Simulation summary

Calculations on Ba on K's site in K2ZrSi3O9 in P63/m with r²SCAN with HSE06 band edges (remark: further charges may be stable) yield a unpaired electrons (charge +1) of 0.00 and a unpaired electrons (charge 0) of 1. With r²SCAN with HSE06 band edges, we obtain for a F-on-Se substitution (FSe) in Mg2OSe in Pmmn a unpaired electrons (charge +1) of 0.00, a unpaired electrons (charge 0) of 1 and a unpaired electrons (charge -1) of 0.00. With r²SCAN+rVV10 with HSE06 band edges, we obtain for a Ni-on-Mg substitution (NiMg) in BaCaMgSbP in Cmc21 a unpaired electrons (charge +1) of 3, a unpaired electrons (charge 0) of 2 and a unpaired electrons (charge -1) of 1. Calculations on a Mg vacancy defect (VMg) in beta-NaFeO2-type MgSiN2 with r²SCAN with HSE06 band edges (remark: further charges may be stable) yield a unpaired electrons (charge -1) of 1 and a unpaired electrons (charge -2) of 0.00. Calculations on a Ge vacancy defect (VGe) in Ca2Ge3O8 in C2/m (site 4h at 0 0.26 0.5) with r²SCAN with HSE06 band edges yield a unpaired electrons (charge -4) of 0.00. With r²SCAN with HSE06 band edges, we obtain for a Li-on-Mg substitution (LiMg) in ordered MgSe0.2S0.8 in I4/mmm (site 2a at 0 0 0) (remark: further charges may be stable) a unpaired electrons (charge 0) of 1 and a unpaired electrons (charge -1) of 0.00. Calculations on an As-on-Se substitution (AsSe) in CdI2-type ZrSe2 with r²SCAN+rVV10 with HSE06 band edges yield a unpaired electrons (charge +3) of 0.00, a unpaired electrons (charge +2) of 1, a unpaired electrons (charge +1) of 0.00 and a unpaired electrons (charge -1) of 0.00. Calculations on a Fe-on-Zn substitution (FeZn) in ZnMoTeO6 in P21212 with r²SCAN+rVV10 with HSE06 band edges yield a unpaired electrons (charge +3) of 3, a unpaired electrons (charge +2) of 4, a unpaired electrons (charge +1) of 5 and a unpaired electrons (charge 0) of 4. Calculations on interstitial Al in ZnAl2S4 in Fd-3m with r²SCAN with HSE06 band edges yield a unpaired electrons (charge +3) of 0.00, a unpaired electrons (charge +2) of 1, a unpaired electrons (charge +1) of 0.00, a unpaired electrons (charge 0) of 1 and a unpaired electrons (charge -1) of 0.00. With r²SCAN with HSE06 band edges, we obtain for N on S's site in cubic ZnIn2S4 in Fd-3m a unpaired electrons (charge +3) of 0.00, a unpaired electrons (charge +2) of 1, a unpaired electrons (charge +1) of 0.00 and a unpaired electrons (charge -1) of 0.00. With r²SCAN with HSE06 band edges, we obtain for a Ba antisite on the Ca site (BaCa) in Ba2CaWO6 in I4/m a unpaired electrons (charge +2) of 0.00, a unpaired electrons (charge +1) of 1 and a unpaired electrons (charge 0) of 0.00. Calculations on interstitial H in baddeleyite-type TiO2 in P21/c with r²SCAN with HSE06 band edges (remark: further charges may be stable) yield a unpaired electrons (charge +1) of 0.00 and a unpaired electrons (charge 0) of 1. With r²SCAN with HSE06 band edges, we obtain for an O vacancy defect (Va_O) in Zn4V2O9 in P21 (site 2a at 0.01 0.18 0.08) (remark: further charges may be stable) a unpaired electrons (charge +2) of 0.00, a unpaired electrons (charge +1) of 1 and a unpaired electrons (charge 0) of 0.00. Calculations on a K-on-Ba substitution (KBa) in BaMoO3(SeO3) in P21/c with r²SCAN with HSE06 band edges yield a unpaired electrons (charge +1) of 0.00, a unpaired electrons (charge 0) of 1 and a unpaired electrons (charge -1) of 0.00. With r²SCAN+rVV10 with HSE06 band edges, we obtain for a Eu-on-Hg substitution (EuHg) in HgIn4P4S in R3m a unpaired electrons (charge 0) of 7. Calculations on a F-on-O substitution (FO) in GeTa2O6 in Cc (site 4a at 0.42 0.42 0.08) with r²SCAN with HSE06 band edges (remark: further charges may be stable) yield a unpaired electrons (charge +1) of 0.00 and a unpaired electrons (charge 0) of 1. With r²SCAN with HSE06 band edges, we obtain for a Li-on-Mg substitution (LiMg) in Mg3BN3 in P4/mmm (site 2h at 0.5 0.5 0.26) (remark: further charges may be stable) a unpaired electrons (charge 0) of 1 and a unpaired electrons (charge -1) of 0.00. With r²SCAN with HSE06 band edges, we obtain for Nb vacancy in LaNb7O12 in P21/c (site 4e at 0.16 0.13 0.62) a unpaired electrons (charge -1) of 2, a unpaired electrons (charge -2) of 1 and a unpaired electrons (charge -3) of 0.00. With r²SCAN with HSE06 band edges, we obtain for a Si antisite on the Zr site (SiZr) in Zr3SiO8 in I-42m (site 4d at 0 0.5 0.25) a unpaired electrons (charge +4) of 0.00, a unpaired electrons (charge +3) of 1, a unpaired electrons (charge +2) of 0.00 and a unpaired electrons (charge 0) of 0.00. With r²SCAN+rVV10 with HSE06 band edges, we obtain for interstitial In in In2AlAs3 in I-4m2 a unpaired electrons (charge +3) of 0.00, a unpaired electrons (charge +2) of 1 and a unpaired electrons (charge +1) of 0.00. With r²SCAN with HSE06 band edges, we obtain for a native O interstitial (O_i) in Li7TaO6 in R3 a unpaired electrons (charge +2) of 0.00, a unpaired electrons (charge +1) of 1, a unpaired electrons (charge 0) of 0.00, a unpaired electrons (charge -1) of 1 and a unpaired electrons (charge -2) of 0.00. Calculations on B vacancy in Mg8B5N10I in Imma (site 8h at 0 0.11 0.1) with r²SCAN with HSE06 band edges yield a unpaired electrons (charge +3) of 0.00, a unpaired electrons (charge +2) of 1, a unpaired electrons (charge +1) of 2, a unpaired electrons (charge 0) of 1 and a unpaired electrons (charge -1) of 0.00. With r²SCAN with HSE06 band edges, we obtain for a vanadium-on-Ag substitution in Rb2Ag4S3 in C2/m (site 4i at 0.48 0 0.87) (remark: further charges may be stable) a unpaired electrons (charge +3) of 1 and a unpaired electrons (charge +2) of 2. With r²SCAN with HSE06 band edges, we obtain for a native Mg interstitial (Mg_i) in normal spinel Mg2TiO4 (remark: further charges may be stable) a unpaired electrons (charge +2) of 0.00, a unpaired electrons (charge +1) of 1 and a unpaired electrons (charge 0) of 2. Calculations on a F-on-O substitution (FO) in PbTiO3 in C2/c (site 8f at 0.14 0.22 0.85) with r²SCAN with HSE06 band edges (remark: further charges may be stable) yield a unpaired electrons (charge +1) of 0.00 and a unpaired electrons (charge 0) of 1. With r²SCAN with HSE06 band edges, we obtain for a F-on-O substitution (FO) in Mg2Ti3O8 in P63mc (site 6c at 0.16 0.84 0.27) (remark: further charges may be stable) a unpaired electrons (charge +1) of 0.00 and a unpaired electrons (charge 0) of 1. With r²SCAN with HSE06 band edges, we obtain for Li on Mg's site in Ba3MgSb2O9 in P63/mmc (remark: further charges may be stable) a unpaired electrons (charge 0) of 1 and a unpaired electrons (charge -1) of 0.00. With r²SCAN with HSE06 band edges, we obtain for a P vacancy defect (VP) in AlGeP in P3m1 (site 1c at 2/3 1/3 0.41) a unpaired electrons (charge +1) of 0.00, a unpaired electrons (charge 0) of 1 and a unpaired electrons (charge -1) of 0.00. Calculations on a N-on-Te substitution (NTe) in Pr2O2Te in I4/mmm with r²SCAN with HSE06 band edges yield a unpaired electrons (charge +1) of 0.00, a unpaired electrons (charge 0) of 1 and a unpaired electrons (charge -1) of 0.00. With r²SCAN with HSE06 band edges, we obtain for a N-on-O substitution (NO) in pyrochlore Tm2Ti2O7 (site 48f at 0.42 0.12 0.12) a unpaired electrons (charge +3) of 0.00, a unpaired electrons (charge +2) of 1, a unpaired electrons (charge +1) of 0.00 and a unpaired electrons (charge -1) of 0.00. Calculations on a Ge vacancy defect (VGe) in GeSiS3 in P21/c with r²SCAN+rVV10 with HSE06 band edges (remark: further charges may be stable) yield a unpaired electrons (charge 0) of 0.00, a unpaired electrons (charge -1) of 1 and a unpaired electrons (charge -2) of 0.00. With r²SCAN with HSE06 band edges, we obtain for a Si-on-As substitution (SiAs) in alpha-quartz-type GaAsO4 (remark: further charges may be stable) a unpaired electrons (charge 0) of 1 and a unpaired electrons (charge -1) of 0.00.